Task: estimate the r²SCAN result for MgRuNiAl (space group F-43m).
Answer: D(E) averaged from about 0.2 eV below to about 0.2 eV above EF 0.363 states/eV per atom and average Fermi velocity 6.441 10⁵ m/s

Task: estimate the r²SCAN result for a (0001) slab of GeSi5 (space group R32, No. 155) (12.7 Å slab, dangling bonds saturated with H).
Answer: EA 3.68 eV

Task: estimate the HISS result for a neutral Sn_{i} center in Ba2GeMg4Sn3 (space group P-4m2, No. 115) (periodic cell with 30 atoms).
Answer: D(E) averaged from about 0.4 eV below to about 0.4 eV above EF 0.180 states/eV per atom

Q: What does N12 give for Zr2TaGe2 (space group P4/mbm)?
A: The theoretical band gap is 0.00 eV.

Task: estimate the WC result for La2Pd (space group R-3m, No. 166).
Answer: D(E) averaged from about 0.4 eV below to about 0.4 eV above EF 1.196 states/eV per atom

Task: estimate the HSE result for a P_{Te} center in CdCu2GeSe3Te (space group Cm, No. 8) (1 out of 4).
Answer: theoretical largest gap near EF 0.760 eV and theoretical energy gap between occupied and unoccupied states 0.000 eV

Task: estimate the PET-MAD-S 1.6 (machine-learned potential) result for Na substituting for K in Fr2KAlCl6 (space group Fm-3m) (1 in 4).
Answer: ΔE_sub 0.41 eV

Task: estimate the LDA result for a (1 1 0) slab of TiZnZr4 (space group P4/mmm, No. 123) (6.5 Å thick).
Answer: D(E) averaged from about 0.2 eV below to about 0.2 eV above EF 1.383 states/eV per atom